Calculated properties

When a free pair of neutral carbon and cesium atoms (lowest-energy state found, classical scattering from the repulsive branch, as a function of c.m. collision energy) is calculated with scalar-relativistic Hartree-Fock (remark: not checked against measurements), the momentum-transfer cross section (at 100 eV) is 3.23 Å², the momentum-transfer cross section (at 300 eV) is 1.79 Å², the momentum-transfer cross section (at 1000 eV) is 0.821 Å² and the momentum-transfer cross section (at 3000 eV) is 0.353 Å².